Computed values

compound, symmetry, functional, quadrupole coupling size (Ge) [MHz], highest NQR line (Ge) [MHz]
Ga₃Pd₂Y₃Ge, P6̄2m, r2SCAN, 19.2, 3.21